Ir6Hf3ScY2 [Immm] / r2SCAN meta-GGA / density 14.68 g/cm³ / mean distance to the nearest neighbour 2.814 Å / lattice constant a 4.536 Å / lattice constant b 6.997 Å / lattice constant c 13.63 Å / mean distance from Sc to its 14 nearest neighbours 3.011 Å